Computed values

Calculations on interstitial ruthenium in 2H-molybdenum(IV) selenide with r²SCAN+rVV10 with HSE06 band edges (remark: a lower state may be missing) yield a most positive stable charge state of 2 e.